Simulation summary

At the DFT-PBE level, PbZnSSe [P3m1, no. 156] (at 1.5 GPa) shows a calculated minimum direct energy gap of 1.546 eV.

Experiment gives unstrained CdSe (hexagonal, P63mc) a band gap of 1.74 eV. According to HSE06@PBE, wurtzite cadmium selenide (-1.6% biaxial strain in the (0001) plane) has a calculated minimum direct energy gap of 1.418 eV.

According to HSE06@PBE, ZnPtF6 [R-3] (-0.5% uniaxial strain along [11-20]) has a calculated minimum direct energy gap of 4.338 eV.

At the mBJ level, GeSi₂O₆ [C2, no. 5] (+1.6% uniaxial strain along [001]) shows a calculated minimum direct energy gap of 6.923 eV.

In the lab, unstrained Sb2S3 (Pnma) shows a smallest direct gap of 1.72 eV (single crystal, optical absorption). According to DFT (LDA), Sb2S3 [R-3m] (-1.2% biaxial strain in the (0001) plane) has a calculated minimum direct energy gap of 0.166 eV.

At the HSE06@PBE level, GeSiN₂O [Cm, no. 8] (-3% uniaxial strain along [010]) shows a calculated minimum direct energy gap of 4.952 eV.

At the HSE06@PBE level, SbB₃O₆ [C2, no. 5] shows a calculated minimum direct energy gap of 5.634 eV.

At the hybrid DFT (HSE06) level, ordered In₀.₅Ga₀.₅P₀.₅As₀.₅ [R3m, no. 160] (+1% biaxial strain in the (0001) plane, other dimensions held) shows a calculated minimum direct energy gap of 0.643 eV.